Computed values

1. monoclinic Pd8 Pt2 Sn1 in C2/m, No. 12: r2SCAN-L mean density of states in a window of roughly ±0.4 eV centred on E_F 1.167 states/eV per atom
2. hexagonal Sc8 Te1 in P-62m, No. 189, neutral C interstitial defect, supercell of 27 atoms: DFT (r2SCAN) mean density of states in a window of roughly ±0.4 eV centred on E_F 0.985 states/eV per atom
3. orthorhombic Cu1 Rh4 Sb3 Sr2 in C222, No. 21, Co atom occupying a Rh lattice site (site 1 of 3), 1 of 12 replaced: DFT (PBEsol) mean density of states in a window of roughly ±0.4 eV centred on E_F 0.635 states/eV per atom, spin polarization near the Fermi level 1.50 %, net magnetic moment of the simulation cell (spin only) 0.815 μB, max. atomic spin moment m_s 0.667 μB
4. orthorhombic Nb2 Si6 W1 in C222, No. 21, Al atom occupying a Si lattice site (next to 2 Nb, 9 Si and 3 W), Al doping level: 2.08%: hybrid DFT (HSE06) mean density of states in a window of roughly ±0.4 eV centred on E_F 0.230 states/eV per atom
5. tetragonal Ca1 Co1 Si1 in P4/nmm, No. 129, Au atom occupying a Co lattice site, 1 of 8 replaced: r2SCAN+rVV10 mean density of states in a window of roughly ±0.4 eV centred on E_F 0.565 states/eV per atom
6. orthorhombic Ir1 La1 Zn1 in Imma, No. 74: BEEF-vdW mean density of states in a window of roughly ±0.4 eV centred on E_F 0.707 states/eV per atom
7. Mn5Si3-type pentaniobium trisilicide: r2SCAN+SOC mean density of states in a window of roughly ±0.4 eV centred on E_F 0.649 states/eV per atom
8. trigonal C4 Hf1 Si2 Ta1 in P3m1, No. 156, N atom occupying a C lattice site (next to 3 Hf and 1 Ta), N doping level: 25%: DFT (r2SCAN) mean density of states in a window of roughly ±0.4 eV centred on E_F 0.227 states/eV per atom
9. trigonal Pt1 Rh1 Sr6 in P-31c, No. 163, Ag atom occupying a Pt lattice site, 1 of 4 replaced: DFT (r2SCAN) mean density of states in a window of roughly ±0.4 eV centred on E_F 0.619 states/eV per atom
10. TiMo7N8 in P-6m2, C substituting for N (site 4 of 4), 12.5% C: DFT (PBEsol) mean density of states in a window of roughly ±0.4 eV centred on E_F 0.442 states/eV per atom
11. hexagonal Ga2 P1 Zr6 in P-62m, No. 189: optB88-vdW mean density of states in a window of roughly ±0.4 eV centred on E_F 0.938 states/eV per atom
12. AlB2-type niobium diboride in P6/mmm, No. 191, neutral H interstitial defect, supercell of 24 atoms: DFT (r2SCAN) mean density of states in a window of roughly ±0.4 eV centred on E_F 0.313 states/eV per atom